Computed values

MnCd (#221)
functional: r2SCAN
gain of a non-collinear order over the lowest collinear one: 37.2 meV per magnetic atom
gain of a non-collinear order with the crystal held: 22.2 meV per magnetic atom
gain of a non-coplanar order over the lowest flat or collinear one: 0.0 meV per magnetic atom
gain of the lowest order found, collinear or not, over the try's own: 37.2 meV per magnetic atom
angle between the nearest spins that lie on no one line: 99 °
net moment per magnetic atom with spins free to turn: 2.62 μB

Fe3GaVO8 (#8)
functional: r2SCAN+U
gain of a non-collinear order over the lowest collinear one: 1.4 meV per magnetic atom
gain of a non-collinear order with the crystal held: 0.9 meV per magnetic atom
gain of a non-coplanar order over the lowest flat or collinear one: 0.0 meV per magnetic atom
gain of the lowest order found, collinear or not, over the try's own: 1.4 meV per magnetic atom
angle between the nearest spins that lie on no one line: 8 °
net moment per magnetic atom with spins free to turn: 1.73 μB

Ba3SrHf2Re2O12 (#224)
functional: r2SCAN
gain of a non-collinear order over the lowest collinear one: 4.9 meV per magnetic atom
gain of a non-collinear order with the crystal held: 4.9 meV per magnetic atom
gain of a non-coplanar order over the lowest flat or collinear one: 4.9 meV per magnetic atom
gain of the lowest order found, collinear or not, over the try's own: 11.1 meV per magnetic atom
angle between the nearest spins that lie on no one line: 122 °
net moment per magnetic atom with spins free to turn: 0.00 μB

Mn3CrO6 (#206)
functional: r2SCAN+U
gain of a non-collinear order over the lowest collinear one: 0.8 meV per magnetic atom
gain of a non-collinear order with the crystal held: 0.0 meV per magnetic atom
gain of the lowest order found, collinear or not, over the try's own: 0.8 meV per magnetic atom
angle between the nearest spins that lie on no one line: 35 °
net moment per magnetic atom with spins free to turn: 0.00 μB
magnetisation with spins free to turn: 0.00 T

MgFe2Ni3Sb3 (#44)
functional: r2SCAN
gain of a non-collinear order over the lowest collinear one: 3.8 meV per magnetic atom
gain of a non-collinear order with the crystal held: 0.0 meV per magnetic atom
gain of a non-coplanar order over the lowest flat or collinear one: 0.0 meV per magnetic atom
gain of the lowest order found, collinear or not, over the try's own: 3.8 meV per magnetic atom
angle between the nearest spins that lie on no one line: 78 °
net moment per magnetic atom with spins free to turn: 1.65 μB

KFeO2 (Pna21)
functional: r2SCAN+U
gain of a non-collinear order over the lowest collinear one: 2.3 meV per magnetic atom
gain of a non-collinear order with the crystal held: 2.3 meV per magnetic atom
gain of a non-coplanar order over the lowest flat or collinear one: 1.1 meV per magnetic atom
gain of the lowest order found, collinear or not, over the try's own: 2.3 meV per magnetic atom
angle between the nearest spins that lie on no one line: 108 °
net moment per magnetic atom with spins free to turn: 0.00 μB

Zn10Fe3P11S36 (#1)
functional: r2SCAN+rVV10
gain of a non-collinear order over the lowest collinear one: 1.2 meV per magnetic atom
gain of a non-collinear order with the crystal held: 0.6 meV per magnetic atom
gain of a non-coplanar order over the lowest flat or collinear one: 0.0 meV per magnetic atom
gain of the lowest order found, collinear or not, over the try's own: 1.2 meV per magnetic atom
angle between the nearest spins that lie on no one line: 5 °
net moment per magnetic atom with spins free to turn: 0.69 μB

BaHg3Sc2Ru2O12 (#201)
functional: r2SCAN+rVV10
gain of a non-collinear order over the lowest collinear one: 2.3 meV per magnetic atom
gain of a non-collinear order with the crystal held: 2.6 meV per magnetic atom
gain of a non-coplanar order over the lowest flat or collinear one: 0.0 meV per magnetic atom
gain of the lowest order found, collinear or not, over the try's own: 6.7 meV per magnetic atom
angle between the nearest spins that lie on no one line: 96 °
net moment per magnetic atom with spins free to turn: 0.00 μB